r2SCAN+rVV10 run on C₁₆H₁₄N₄O₅ (space group P1̄) finished: cell volume per atom = 9.6 Å³ per atom
r²SCAN run on Y₆SbP₄ (space group Cmcm) finished: cell volume per atom = 24.9 Å³ per atom
r²SCAN run on V3W6Cr2 (space group C2/m) finished: cell volume per atom = 14.6 Å³ per atom
r2SCAN+U run on Ba2PuO5 (space group C2/c) finished: cell volume per atom = 18.0 Å³ per atom
r2SCAN+U+rVV10 run on Tl₂InTiBr₆ (space group P1̄) finished: cell volume per atom = 32.7 Å³ per atom
r²SCAN run on Au₄ZnIn₂Sn₃ (space group P3m1) finished: cell volume per atom = 22.7 Å³ per atom
r²SCAN run on Ba₂Pd₃ (space group Cmce) finished: cell volume per atom = 25.5 Å³ per atom
r2SCAN+rVV10 run on Tl₂IBr₃ (space group Ibam) finished: cell volume per atom = 38.8 Å³ per atom
r²SCAN run on Rh2SbTe (space group P-6m2) finished: cell volume per atom = 19.6 Å³ per atom
r2SCAN+rVV10 run on CaMgSbI (space group R-3m) finished: cell volume per atom = 33.1 Å³ per atom
r2SCAN+rVV10 run on MgHgBr2 (space group R-3m) finished: cell volume per atom = 31.9 Å³ per atom
r²SCAN run on VMn₄Ru (space group C2) finished: cell volume per atom = 13.6 Å³ per atom